Computed values

## bilayer-stepped 4H-SiC(0001), otherwise H-saturated, reaction NH2* → NH2(g) (desorption of a radical) at a surface C atom at a step's edge, a neighbouring C bears H, 2.62 nm² cell
RPBE//r²SCAN+rVV10 results
remark: not checked against measurements
desorption reaction energy: 2.63 eV